Computed values

formula & method & remark & result \\
\hline
hawleyite (CdS) & DFT-r2SCAN & - & W_adh with Mg(0001) (DFT, r²SCAN) 0.78 J/m^2; interfacial energy with Mg(0001) (r2SCAN) 0.30 J/m^2; ratio of work of adhesion to work of cohesion for the interface with Mg(0001) (DFT-r2SCAN) 0.64 \\
I41/amd ZrSiO4(110) on I4/mmm Ca4Sb2O(001) & r²SCAN+rVV10 with HSE06 band edges & - & valence-band offset (film minus the substrate) -4.92 eV; conduction-band offset (film minus the substrate) 0.206 eV \\
cubic Si(111) grown on tetragonal YPO4(100) & r²SCAN+rVV10 & - & closest atomic contact across the interface 1.83 Å \\
interface of Pb0.5Sr0.5ZrO3 with Pb0.5Sr0.5SnO3 (substrate: SrZrO3(001)) & a dielectric-dependent hybrid + spin-orbit coupling & this method failed a lab check: barrier for electrons & conduction-band offset (second layer minus the first layer) -1.51 eV \\